[r2SCAN meta-GGA] tetragonal Mo2Ta (space group P4/nmm): unit-cell edge length a = 3.187 angstrom, unit-cell edge length c = 9.665 angstrom, calculated density = 12.62 g/cc, average nearest-neighbor distance ⟨dNN⟩ = 2.744 angstrom
[HSE06 hybrid DFT] orthorhombic BNaO2 (space group Cmc21), +1.5% axial strain in the [010] direction: unit-cell edge length a = 4.017 angstrom, unit-cell parameter b = 11.73 angstrom, unit-cell edge length c = 4.456 angstrom, calculated density = 2.082 g/cc, average nearest-neighbor distance ⟨dNN⟩ = 1.581 angstrom, minimum distance from Na to its nearest neighbors = 2.281 angstrom; vs experimental value: unstrained BNaO2 (hexagonal, R-3c): density 2.464 g/cm³